DFT results

Within r2SCAN, ordered Si0.625Ge0.375 (space group No. 215) is found to have a largest normal-mode wavenumber at the simulation cell's Brillouin-zone center of 473.8 cm⁻¹ and a mixing enthalpy (reference states: Ge and Si, both in space group Fd-3m) of 10.45 meV atom⁻¹.
Within PET-OMat-S (machine-learned potential), CsK3Ta2Cl12 (space group P-4m2) is found to have a largest normal-mode wavenumber at the simulation cell's Brillouin-zone center of 327.5 cm⁻¹ and an E_mix (ref. Cs2TaCl6 and K2TaCl6, both Fm-3m) of 3.155 meV atom⁻¹.
rock-salt PbSe (space group No. 225) was studied in rSCAN, where its largest normal-mode wavenumber at the simulation cell's Brillouin-zone center equals 83.54 cm⁻¹.
Within PET-OMat-S+D3(BJ) (machine-learned potential), ordered In0.5Al0.125Ga0.375S0.25Se0.75 (space group No. 156) is found to have a largest normal-mode wavenumber at the simulation cell's Brillouin-zone center of 365.7 cm⁻¹.
Ba2H3NO6 (space group No. 189) was studied in PBEsol, where its largest normal-mode wavenumber at the simulation cell's Brillouin-zone center equals 3666 cm⁻¹.
Within Stillinger-Weber (force field), zinc-blende CdS (space group F-43m) is found to have a largest normal-mode wavenumber at the simulation cell's Brillouin-zone center of 383.0 cm⁻¹.
In4Sn3Pb (space group No. 121) was studied in MACE-MPA-0 (machine-learned potential), where its largest normal-mode wavenumber at the simulation cell's Brillouin-zone center equals 124.3 cm⁻¹ and its E_mix (ref. InSn and InPb, both I-4m2) equals -0.584 meV atom⁻¹.
Within PBEsol, Na2GeO3 (space group No. 36) is found to have a largest normal-mode wavenumber at the simulation cell's Brillouin-zone center of 773.8 cm⁻¹.